Calculated properties

formula & system & theory & remark & result \\
\hline
Si30B8O72 model of borosilicate glass with four B for every 15 Si & one Ar atom, at one cell's bottleneck, in a ring of 7 Si, 3 B and 10 O atoms, centred 2.34 Å from the nearest atom of the undisturbed glass, closest contact Ar to B 2.71 Å, at the transition state & r2SCAN+rVV10 & the glass is a bond-switching model & maximum guest harmonic frequency in the frozen-host approximation 210 cm⁻¹; 2nd highest harmonic frequency from the guest-only partial Hessian 70 cm⁻¹ \\
a-MgSiO3 & one H2 molecule, transition state at the bottleneck of one cell, in a ring of 1 Mg, 4 Si and 5 O atoms, centered 1.74 Å from the nearest atom of the unperturbed glass, shortest contact H–O 2.10 Å & r2SCAN+rVV10 & a learned potential made the glass & maximum guest harmonic frequency in the frozen-host approximation 4450 cm⁻¹; 2nd highest harmonic frequency from the guest-only partial Hessian 1020 cm⁻¹; rigid-host harmonic frequency ω of guest mode 3 (in descending order of frequency) 770 cm⁻¹; 4th highest harmonic frequency of the guest (host atoms fixed) 680 cm⁻¹; 5th highest harmonic frequency of the guest (host atoms fixed) 550 cm⁻¹ \\